Simulation summary

Within r2SCAN-D4//ωB97X-D3(BJ), gaseous IrCp(OH2)⁻ (quartet, in loosely held pieces, anion of: aqua(cyclopentadienyl)iridium) is found to have an electronic spin-state splitting E_doublet − E_quartet of 0.14 eV. gaseous MoCl3(NEt2)⁻ (quartet, anion of: trichloro(diethylamido)molybdenum) was studied in r2SCAN-D4//ωB97X-D3(BJ), where its electronic spin-state splitting E_doublet − E_quartet equals 0.61 eV. gaseous Ta(NMe2)⁺ (quartet, cation of: (dimethylamido)tantalum) was studied in B2GP-PLYP-D3(BJ)//ωB97X-D3(BJ) (remark: the doublet is spin-contaminated, so the true gap may differ much; a ground state's spin is unsure), where its electronic spin-state splitting E_doublet − E_quartet equals 0.10 eV. gaseous Co(iPr-amd)⁻ (quartet, anion of: (N,N'-diisopropylacetamidinato)cobalt) was studied in B2GP-PLYP-D3(BJ)//ωB97X-D3(BJ) (remark: the doublet is spin-contaminated, so the true gap may differ much; a ground state's spin is unsure), where its electronic spin-state splitting E_doublet − E_quartet equals -0.10 eV. Within ωB97M-V//ωB97X-D3(BJ), gaseous RhF5⁺ (quartet, cation of: rhodium pentafluoride) is found to have an electronic spin-state splitting E_doublet − E_quartet of 0.28 eV. gaseous WBr4⁻ (quartet, anion of: tungsten tetrabromide) was studied in PBE0-D3(BJ)//ωB97X-D3(BJ) (remark: the doublet is spin-contaminated, so the true gap may differ much), where its electronic spin-state splitting E_doublet − E_quartet equals 0.42 eV. Within ωB97M-V//ωB97X-D3(BJ), gaseous BN⁺ (quartet, cation of: boron mononitride) (remark: the doublet is spin-contaminated, so the true gap may differ much) is found to have an electronic spin-state splitting E_doublet − E_quartet of 0.40 eV. gaseous IrCl(OH) (name: chloro(hydroxo)iridium) was studied in ωB97M-V//ωB97X-D3(BJ) (remark: the doublet is spin-contaminated, so the true gap may differ much), where its electronic spin-state splitting E_doublet − E_quartet equals 0.34 eV.